Simulation summary

We ran rVV10 on Ta2Mo2CN3 [P3m1] and found that its DOS within ~0.4 eV of EF is 0.344 states/eV per atom.